Relaxed structures from a DFT study of Ga on P's site in InP (F-43m)

They can include metastable forms, forms that only their symmetry keeps from distorting, and reference structures, such as a clean host or a free molecule. Many lattices were held, and may come from another functional. Learned potentials proposed many of the starting structures, and made any amorphous part.

A supercell with the defect (1 Ga, 108 In and 107 P atoms, net moment 2 μB), relaxed in HSE06:
216
Lattice="0 0 17.7201 0 17.7203 0 -17.7203 0 0" pbc="T T T"
In -5.911 -0.001 -0.001
In -8.864 2.95 0.004
In -11.811 5.909 0
In -14.767 8.864 -0.001
In -8.863 8.863 -0.002
In -17.716 11.817 0.004
In -11.814 11.816 0.001
In -5.909 11.816 -0.001
In -14.754 14.776 0.022
In -8.862 14.767 0.001
In -2.956 14.764 0
In -11.821 17.708 0.022
P -1.53 4.485 1.447
Ga -16.187 1.418 1.533
P -10.335 1.471 1.479
P -4.434 1.477 1.474
P -13.29 4.427 1.479
P -7.387 4.431 1.474
P -16.247 7.388 1.474
P -10.334 7.386 1.478
P -4.449 7.403 1.466
P -13.289 10.335 1.476
P -7.382 10.333 1.472
P -1.476 10.338 1.475
P -16.241 13.291 1.479
P -10.312 13.266 1.474
P -4.432 13.288 1.477
P -13.241 16.197 1.505
P -7.385 16.244 1.476
P -1.472 16.245 1.479
In -0.085 3.035 2.948
In -14.771 5.909 2.949
In -2.955 0.002 2.951
In -11.821 2.93 2.966
In -5.912 2.954 2.954
In -8.862 5.905 2.956
In -2.986 5.94 2.958
In -11.814 8.861 2.956
In -5.912 8.866 2.956
In -0.001 8.864 2.953
In -14.762 11.815 2.959
In -8.848 11.801 2.959
In -2.95 11.815 2.956
In -11.775 14.729 2.967
In -17.698 14.776 2.966
In -5.907 14.767 2.955
In -14.72 17.679 3
In -8.862 17.715 2.958
P -7.385 1.474 4.431
P -1.474 1.47 4.432
P -16.241 4.427 4.431
P -10.338 4.426 4.427
P -4.432 4.43 4.43
P -13.291 7.383 4.429
P -7.384 7.383 4.43
P -1.475 7.386 4.43
P -16.244 10.335 4.431
P -10.329 10.328 4.433
P -4.427 10.334 4.43
P -13.277 13.274 4.443
P -7.378 13.284 4.433
P -1.471 13.294 4.427
P -10.32 16.232 4.443
P -4.428 16.245 4.43
P -13.239 1.447 4.481
P -16.215 16.198 4.479
In -14.755 2.93 5.899
In -8.862 2.952 5.907
In -2.957 2.952 5.912
In -11.814 5.902 5.906
In -5.909 5.907 5.909
In 0 5.909 5.91
In -14.764 8.861 5.906
In -8.857 8.854 5.91
In -2.953 8.862 5.908
In -11.804 11.802 5.916
In -5.901 11.81 5.911
In 0.002 11.816 5.906
In -14.753 14.729 5.945
In -8.848 14.758 5.915
In -2.947 14.768 5.906
In -17.699 17.708 5.899
In -11.775 17.706 5.945
In -5.907 17.718 5.906
P -16.241 1.471 7.385
P -10.312 1.477 7.408
P -4.432 1.472 7.387
P -13.293 4.426 7.383
P -7.386 4.43 7.384
P -1.473 4.428 7.384
P -16.242 7.386 7.386
P -10.336 7.38 7.384
P -4.43 7.386 7.383
P -13.287 10.328 7.391
P -7.382 10.333 7.385
P -1.475 10.337 7.383
P -16.246 13.266 7.408
P -10.329 13.284 7.391
P -4.425 13.29 7.385
P -13.277 16.232 7.4
P -7.377 16.241 7.391
P -1.471 16.248 7.381
In -17.716 2.949 8.856
In -11.813 2.952 8.858
In -5.909 2.954 8.858
In -14.764 5.904 8.859
In -8.86 5.905 8.86
In -2.954 5.907 8.856
In -11.81 8.854 8.863
In -5.906 8.859 8.86
In -0.001 8.863 8.857
In -14.762 11.802 8.872
In -8.856 11.809 8.864
In -2.952 11.814 8.86
In -11.805 14.758 8.872
In -5.901 14.763 8.862
In 0.001 14.767 8.858
In -14.762 17.715 8.858
In -8.847 17.715 8.873
In -2.951 17.717 8.858
P -13.289 1.474 10.335
P -7.382 1.479 10.338
P -1.476 1.476 10.333
P -16.246 4.431 10.333
P -10.336 4.43 10.334
P -4.434 4.434 10.329
P -13.29 7.383 10.336
P -7.387 7.386 10.334
P -1.479 7.389 10.329
P -16.248 10.333 10.338
P -10.335 10.333 10.338
P -4.431 10.337 10.333
P -13.287 13.284 10.342
P -7.383 13.289 10.337
P -1.475 13.291 10.334
P -16.244 16.244 10.335
P -10.33 16.242 10.343
P -4.428 16.245 10.335
In -0.001 -0.001 11.809
In -14.767 2.954 11.809
In -8.862 2.955 11.811
In -2.958 2.956 11.802
In -11.811 5.907 11.811
In -5.911 5.909 11.809
In -0.003 5.912 11.802
In -14.764 8.866 11.808
In -8.86 8.859 11.814
In -2.955 8.863 11.811
In -11.81 11.81 11.819
In -5.906 11.813 11.814
In -0.001 11.816 11.812
In -14.765 14.767 11.813
In -8.858 14.763 11.819
In -2.952 14.765 11.811
In -11.814 17.718 11.813
In -5.913 17.716 11.807
P -16.247 1.477 13.286
P -10.333 1.472 13.288
P -4.45 1.484 13.27
P -13.29 4.43 13.288
P -7.392 4.434 13.286
P -1.486 4.442 13.273
P -16.255 7.403 13.271
P -10.338 7.386 13.29
P -4.435 7.39 13.285
P -13.29 10.335 13.293
P -7.387 10.337 13.289
P -1.479 10.341 13.286
P -16.243 13.289 13.289
P -10.335 13.29 13.295
P -4.431 13.293 13.289
P -13.291 16.246 13.292
P -7.385 16.245 13.292
P -1.475 16.245 13.288
In -0.01 2.965 14.739
In -14.763 5.941 14.733
In -2.988 17.717 14.732
In -14.769 0.002 14.765
In -11.809 2.953 14.763
In -5.918 2.956 14.762
In -8.864 5.907 14.766
In -2.959 5.913 14.761
In -11.812 8.862 14.767
In -5.909 8.863 14.765
In -0.003 8.87 14.763
In -14.765 11.816 14.77
In -8.86 11.814 14.768
In -2.954 11.818 14.766
In -11.814 14.768 14.773
In -5.909 14.766 14.768
In 0 14.764 14.764
In -8.862 17.717 14.77
P -13.288 1.47 16.247
P -7.387 1.476 16.244
P -1.532 1.504 16.188
P -10.337 4.428 16.247
P -4.447 4.442 16.234
P -16.273 4.485 16.19
P -13.29 7.386 16.245
P -7.391 7.389 16.241
P -1.487 7.4 16.233
P -16.246 10.338 16.244
P -10.337 10.337 16.244
P -4.434 10.341 16.241
P -13.294 13.294 16.249
P -7.386 13.291 16.245
P -1.473 13.292 16.247
P -16.241 16.245 16.248
P -10.339 16.248 16.249
P -4.431 16.245 16.245
In -0.084 0.011 17.636
In -14.773 3.036 17.635
In -2.98 2.964 17.71
In -5.918 5.912 17.717
In -0.01 5.932 17.71
In -2.957 8.87 17.717

A supercell with the defect (1 Ga, 108 In and 107 P atoms), relaxed in HSE06:
216
Lattice="0 0 17.7201 0 17.7203 0 -17.7203 0 0" pbc="T T T"
In -5.9 0.002 -0.002
In -14.761 2.961 0.011
In -8.862 2.955 0
In -2.998 2.986 0.034
In -11.816 5.904 -0.001
In -5.915 5.916 0.001
In -0.005 5.915 0.004
In -14.764 8.858 -0.001
In -8.861 8.862 0
In -2.953 8.868 0
In -17.715 11.816 -0.001
In -11.808 11.809 0.002
In -5.894 11.825 0.002
In -14.746 14.726 0.042
In -8.851 14.767 0.001
In -11.807 17.714 0.005
P -4.397 13.319 1.435
P -16.253 1.47 1.535
P -10.334 1.475 1.477
P -4.495 1.535 1.486
P -13.291 4.429 1.488
P -1.482 4.444 1.48
P -7.411 4.457 1.47
P -16.245 7.387 1.477
P -10.338 7.382 1.471
P -4.433 7.391 1.473
P -13.264 10.31 1.471
P -7.382 10.339 1.47
P -1.473 10.34 1.473
P -16.192 13.224 1.492
P -10.33 13.289 1.474
P -13.278 16.238 1.482
P -7.378 16.247 1.473
Ga -1.621 16.09 1.638
In -2.923 0.13 2.939
In -2.939 11.845 2.942
In -5.867 14.784 2.937
In -8.851 -0.001 2.953
In -11.805 2.95 2.96
In -5.95 2.995 2.964
In -0.035 2.982 2.993
In -14.767 5.919 2.96
In -8.87 5.921 2.959
In -2.966 5.92 2.965
In -11.798 8.853 2.959
In -5.904 8.871 2.954
In 0 8.868 2.954
In -14.727 11.77 2.967
In -8.846 11.82 2.954
In -17.625 14.763 2.959
In -11.802 14.754 2.966
In -14.747 17.678 2.993
P -13.286 1.479 4.435
P -7.391 1.48 4.438
P -16.237 4.44 4.437
P -10.335 4.434 4.434
P -4.442 4.444 4.44
P -13.282 7.386 4.435
P -7.385 7.395 4.428
P -1.474 7.39 4.432
P -16.238 10.324 4.44
P -10.323 10.338 4.428
P -4.418 10.351 4.417
P -13.277 13.279 4.441
P -7.363 13.306 4.414
P -1.442 13.284 4.438
P -10.33 16.246 4.431
P -4.406 16.284 4.411
P -1.48 1.543 4.506
P -16.191 16.228 4.498
In -17.715 0 5.905
In -5.901 -0.001 5.902
In -14.768 2.952 5.916
In -8.864 2.955 5.913
In -11.812 5.906 5.914
In -5.914 5.92 5.912
In -0.001 5.915 5.912
In -14.762 8.855 5.914
In -8.857 8.864 5.909
In -2.955 8.871 5.903
In -17.718 11.802 5.918
In -11.799 11.807 5.912
In -5.898 11.822 5.899
In -8.846 14.766 5.9
In -2.94 14.778 5.876
In -11.808 17.718 5.91
In -2.968 2.999 5.954
In -14.726 14.753 5.951
P -16.243 1.477 7.392
P -10.34 1.479 7.39
P -4.44 1.482 7.393
P -13.29 4.429 7.39
P -7.389 4.436 7.386
P -1.47 4.459 7.412
P -16.239 7.381 7.392
P -10.334 7.386 7.385
P -4.432 7.395 7.383
P -13.283 10.332 7.387
P -7.379 10.342 7.378
P -1.473 10.326 7.394
P -16.237 13.279 7.396
P -10.324 13.291 7.381
P -4.419 13.303 7.37
P -13.264 16.249 7.41
P -7.386 16.249 7.385
P -1.474 16.246 7.38
In -2.955 11.817 8.85
In -5.904 14.766 8.849
In -14.764 0.001 8.862
In -8.864 0.001 8.86
In -2.954 0 8.852
In -11.818 2.953 8.866
In -5.916 2.956 8.862
In 0.001 2.956 8.862
In -14.766 5.902 8.867
In -8.864 5.908 8.863
In -2.961 5.923 8.868
In -17.719 8.854 8.865
In -11.812 8.856 8.863
In -5.911 8.864 8.856
In -14.761 11.805 8.865
In -8.857 11.811 8.856
In -11.797 14.761 8.866
In 0 14.766 8.852
P -13.294 1.475 10.344
P -7.395 1.481 10.336
P -1.478 1.476 10.332
P -16.245 4.425 10.344
P -10.34 4.43 10.338
P -4.439 4.437 10.332
P -13.29 7.381 10.339
P -7.387 7.387 10.333
P -1.474 7.381 10.339
P -16.239 10.326 10.338
P -10.334 10.335 10.334
P -4.432 10.337 10.326
P -13.281 13.284 10.333
P -7.385 13.291 10.326
P -1.474 13.287 10.33
P -16.244 16.243 10.332
P -10.339 16.248 10.338
P -4.433 16.247 10.329
In -11.816 0.001 11.816
In -5.916 -0.001 11.803
In -14.772 2.948 11.821
In -8.869 2.953 11.818
In -2.963 2.954 11.799
In -11.818 5.903 11.817
In -5.916 5.908 11.813
In 0.001 5.908 11.812
In -14.766 8.853 11.818
In -8.864 8.857 11.812
In -2.961 8.852 11.798
In -11.812 11.806 11.814
In -5.914 11.808 11.8
In 0 11.806 11.804
In -14.766 14.759 11.799
In -8.87 14.761 11.799
In -2.965 14.755 11.8
In -0.005 17.716 11.804
P -16.257 1.465 13.301
P -10.345 1.474 13.297
P -4.442 1.485 13.276
P -13.297 4.423 13.297
P -7.393 4.431 13.29
P -1.493 4.439 13.281
P -16.245 7.376 13.295
P -10.339 7.382 13.29
P -4.439 7.388 13.284
P -13.29 10.329 13.291
P -7.389 10.334 13.284
P -1.47 10.308 13.261
P -16.236 13.281 13.277
P -10.334 13.285 13.286
P -4.441 13.279 13.275
P -13.289 16.231 13.288
P -1.482 16.24 13.275
P -7.411 16.25 13.263
In -0.011 2.976 14.743
In -2.967 11.767 14.721
In -0.033 14.725 14.733
In -5.95 14.756 14.723
In -2.998 17.687 14.732
In -8.862 0 14.765
In -11.824 2.947 14.773
In -5.918 2.953 14.767
In -14.772 5.898 14.772
In -8.869 5.903 14.767
In -2.963 5.92 14.766
In -11.817 8.853 14.767
In -5.916 8.858 14.765
In 0.001 8.858 14.764
In -14.768 11.804 14.768
In -8.863 11.807 14.766
In -11.804 14.76 14.77
In -14.757 17.709 14.754
P -7.389 1.476 16.244
P -1.55 1.498 16.22
P -10.345 4.424 16.246
P -4.442 4.443 16.236
P -13.295 7.376 16.245
P -7.395 7.384 16.24
P -1.478 7.387 16.243
P -16.243 10.328 16.243
P -10.339 10.33 16.241
P -4.438 10.328 16.239
P -1.478 13.215 16.175
P -13.285 13.284 16.241
P -7.39 13.283 16.24
P -16.246 16.18 16.242
P -10.333 16.243 16.245
P -4.496 16.237 16.182
P -13.304 1.462 16.257
P -16.257 4.418 16.255
In -17.52 0.232 17.478
In -2.913 14.792 17.584
